Simulation summary

Formula & Symmetry & Functional & Remark & Result \\
\hline
Tb$_{2}$SnS$_{5}$ & Pbam & HSE06 & 4f levels left out & computed E$_{g}$ 0.9 eV \\
NiRhZn4 & C2/m & r2SCAN & - & cell volume per atom 13 Å^3/atom \\